Simulation summary

crystal, functional, distance to the nearest Si atom (at the easiest hop's saddle) [Å], height above the clean surface's outermost atom (at the easiest hop's saddle) [Å], magnitude of its Hirshfeld spin moment (at the easiest hop's saddle) [μB]
"lone Mo atom adsorbed on H-covered Si(100)-2×1 (two H per dimer, one on each Si atom)", r²SCAN+rVV10, 2.43, -1.52, 3.04